Computed values

rev-vdW-DF2 gives an ordered monolayer of the sulfonic acid C8H18O3S (R-SO3H → RSO3* + ½ H2, R = octyl) on bare RuAl(110) surface (3.19 molecules per nm², 2 per cell) (remark: r2SCAN+rVV10's magnetism here may be an artefact) a number of gauche torsions along the tails, Ng of 0 per cell, an average number of bonds to the surface of 3 per molecule, a mean bonding distance between oxygen in the molecule and aluminum in the surface of 1.98 Å and a mean bonding distance between oxygen in the molecule and ruthenium in the surface of 2.32 Å. PBEsol predicts that the band of the C-H stretch of CH3 bonded to N (the lower in wavenumber of 2 such; 2 modes per cell) at the reacting site after the step SiMe3* → SiMe2* + Me* (earlier: SiMe3(NMe2) dissociates at its bond to NMe2) on bare Ir(111) (1.0 nm² cell) (remark: not checked against measurements; the product may have lower forms) has a per-cell infrared absorption intensity for light polarized normal to the surface of 2.3 km/mol. r2SCAN gives a Zn atom (bonded to 4 O; 3.53 Å from the defect) at an O vacancy (charge +2; the missing O was bonded to 1 Ga and 2 Zn; nearest metals Zn at 1.7 Å, Ga at 2.6 Å, Zn at 3.1 Å, Zn at 3.2 Å and Ga at 3.3 Å) in amorphous Ga-Zn-O with Ga:Zn = 1:2 (remark: not checked against measurements; a learned potential made the glass; without the cell's charged background, about 0.2 eV higher per unit of positive charge; with the core hole its sign may differ) a ΔEB(Zn 1s, initial state) with respect to the pristine-film Zn average of -0.48 eV and an initial-state zinc 1s core-electron binding energy minus that of the same atom without the defect of -0.33 eV. r2SCAN+rVV10 gives tetragonal P4mm BaTiO3 (001) grown on a SrO-terminated SrRuO3(001) bottom electrode and capped with a Pd(001) top electrode, in short circuit (17 cation planes thick, ending in TiO2, cubic perovskite SrRuO3 and fcc Pd strained to fit the film, abrupt single-domain model, polarized away from the top interface, at the interface that the polarization points toward) (remark: not checked against measurements) an area-normalised count of contacts from film titanium to electrode oxygen of 6.4 per nm², a shortest Ti(film)–O(electrode) distance of 1.82 Å, a mean separation of film Ti and electrode O atoms in contact across the interface of 1.82 Å, an area-normalised count of contacts from film oxygen to electrode strontium of 25.4 per nm², a shortest O(film)–Sr(electrode) distance of 2.83 Å and a mean separation of film O and electrode Sr atoms in contact across the interface of 2.83 Å. HSE06 on r2SCAN geometries predicts that interstitial Ni at the P core of the 90° Shockley partial in GaP in F-43m (Burgers vector 1/6⟨112⟩, line along ⟨110⟩, glide plane (111), core structure: glide set, with the double-period reconstruction, one defect per 15.4 Å of line) (remark: not checked against measurements) has a thermodynamically stable defect charge state at the core, midgap Fermi level of -2 e, a most stable charge state in the bulk with the Fermi level at mid-gap of 0.00 e and an ε(+1/0) − E_VBM in the bulk of 0.70 eV. HSE06 on r2SCAN geometries gives an O atom (bonded to 3 Ga at 1.83 to 1.94 Å) in amorphous Ga-Zn-O with Ga:Zn = 5:1 (defect-free, quenched sample 8) (remark: such values missed their lab check; a learned potential made the glass; the sign means little, as η is near 1) a C_Q(¹⁷O) of -5.40 MHz. transition-state theory with Eckart tunneling on ωB97M-V//ωB97X-D3(BJ) predicts that the gas-phase ligand metathesis of bis(cyclopentadienyl)dihydridomolybdenum with TiCl4 giving chlorobis(cyclopentadienyl)hydridomolybdenum and TiHCl3 (remark: not checked against measurements) has a log₁₀[k∞(100 °C)/(cm³ molec⁻¹ s⁻¹)] of -26.6, a log₁₀[k∞(200 °C)/(cm³ molec⁻¹ s⁻¹)] of -24.3, a log₁₀[k∞(300 °C)/(cm³ molec⁻¹ s⁻¹)] of -22.7 and a log₁₀[k∞(400 °C)/(cm³ molec⁻¹ s⁻¹)] of -21.6. r2SCAN ΔSCF on r2SCAN+rVV10 geometries gives an F atom (in C5H2F5O2; bonded to C; one of 4 alike) of reacted hexafluoroacetylacetone (enol) (split into C5H2F5O2 (on Al and N) and F (on Al)) on bare AlN(10-10) surface (coverage 1.08 per nm²) (remark: its lab check passed, but had no case like this; other products may be lower) a binding energy Eb of the fluorine 1s level with respect to the vacuum level of the surface without adsorbates (calibrated to one measured line) of 693.42 eV. r2SCAN gives niobium at the aluminum position in Al2Au in Fm-3m (remark: not checked against measurements) a heat of solution of niobium (references: bulk Nb and bulk Al) of 1.71 eV. rev-vdW-DF2 gives the band of the C-H stretch of CH2 bonded to C and N (mixed with the antisymmetric C-H stretch of CH2 bonded to two C; the highest in wavenumber of 3 such; one mode per cell) at the reacting site after the step O-H* + SiMe3(NC4H8) → O-SiMe2(NC4H8)* + CH4 on Q³ α-cristobalite SiO2(101) surface (4.9 SiOH nm⁻²) (1.6 nm² cell) (remark: such values missed their lab check in r2SCAN+rVV10; the product may have lower forms) a vibrational frequency in the harmonic approximation of 3034 cm-1. RPBE//r2SCAN+rVV10 predicts that the reaction AlCH3(g) + H* → AlH(CH3)* (insertion in a surface bond) at a surface In atom on H/InN(0001) (H on three top atoms in four, 1.30 nm² cell) (remark: not checked against measurements; a carrier lies partly on the slab's underside) has an activation energy with respect to the adsorbed reactant of 0.43 eV, a transition-state energy relative to the separated reactants of -1.09 eV and a reverse activation barrier Ea(rev) of 0.65 eV. ωB97X-D3(BJ) predicts that gaseous Co(CH2CHCH2)(C2H5)I(CO)2 has a net dipole moment of 5.15 D.